With HSE06 + SOC, we obtain for holes in tetragonal Ag2ZnSiTe4 (I-42m, No. 121) a highest power factor over relaxation time (with a coefficient of at least 100 microvolt per K, 300 K) of 3.8 ×10¹⁰ W/(m K² s) and a highest power factor over relaxation time (with a coefficient of at least 100 microvolt per K, 600 K) of 25 ×10¹⁰ W/(m K² s).